Simulation summary

According to DFT-PBE, Hf3NiSi4 (space group Pm) (+2.25% biaxial strain in the (010) plane, other dimensions held) has a mean density of states in a window of roughly ±0.2 eV centred on EF of 0.533 states/eV per atom. According to DFT (LDA), Nb4TaN5 (space group I4/mmm) has a mean density of states in a window of roughly ±0.2 eV centred on EF of 0.497 states/eV per atom. At the DFT-PBEsol level, Nb2TaCN2 (space group No. 71) (-1.5% biaxial strain in the (001) plane) shows a mean density of states in a window of roughly ±0.2 eV centred on EF of 0.416 states/eV per atom, a ΔE vs. the undeformed cell of 9.557 meV/atom and a mean in-plane stress σ∥ (positive = tensile) of -9.533 GPa. According to DFT-PBE, Ag3Cu3Sn2 (space group Pm) has a mean density of states in a window of roughly ±0.2 eV centred on EF of 0.252 states/eV per atom. According to rSCAN, ordered Ta0.2Nb0.8P (space group No. 38) has a mean density of states in a window of roughly ±0.2 eV centred on EF of 0.197 states/eV per atom. According to DFT-r2SCAN, Sn2GeSi (space group Pmm2) has a mean density of states in a window of roughly ±0.2 eV centred on EF of 0.035 states/eV per atom. At the rev-vdW-DF2 level, NbMoS3Se (space group P3m1) shows a mean density of states in a window of roughly ±0.2 eV centred on EF of 0.463 states/eV per atom. According to DFT-r2SCAN, FeNiB2 (space group Amm2) has a mean density of states in a window of roughly ±0.2 eV centred on EF of 0.291 states/eV per atom, a mean Fermi velocity ⟨vF⟩ of 4.162 10⁵ m/s, a spin polarization P close to the Fermi level of -3.95 % and a maximum atom-resolved spin moment of 1.720 μ_B. According to DFT-PBEsol, IrCuAl6 (space group P-6m2) (at 2.5 GPa) has a mean density of states in a window of roughly ±0.2 eV centred on EF of 0.326 states/eV per atom. At the DFT-r2SCAN level, NiPtSi2 (space group No. 99) (+2% uniaxial strain along [100]) shows a mean density of states in a window of roughly ±0.2 eV centred on EF of 0.247 states/eV per atom, a mean Fermi velocity ⟨vF⟩ of 5.814 10⁵ m/s, a ΔE vs. the undeformed cell of 1.568 meV/atom and a uniaxial stress σ (positive in tension) of 1.729 GPa. According to DFT-PBE, TiWO4 (space group No. 65) (+3.38% shear strain between [100] and [010]) has a mean density of states in a window of roughly ±0.2 eV centred on EF of 0.640 states/eV per atom, a ΔE vs. the undeformed cell of 1.725 meV/atom and a stress in shear of 1.633 GPa. At the WC level, InTi (space group No. 123) (+1.5% uniaxial strain along [100], other dimensions held) shows a mean density of states in a window of roughly ±0.2 eV centred on EF of 0.800 states/eV per atom and a mean Fermi velocity ⟨vF⟩ of 3.680 10⁵ m/s.